Cl substituting for Ru at the Σ3 (112)[1-10] symmetric tilt grain boundary in CsCl-type RuAl (one solute atom per 0.87 nm²) was studied in DFT-PBEsol (remark: not checked against measurements), where its energy of the solute at its most stable segregation site minus that on a substitutional site in bulk RuAl equals -0.92 eV.